crystal & symmetry & method & wire-grid extinction ratio at 193 nm [dB] & wire-grid transmittance at 193 nm [%] \\
\hline
tetragonal manganese nickel germanide (MnNi$_{15}$Ge$_4$) & P4/mmm & Meep, on r2SCAN & 19.6 & 29 \\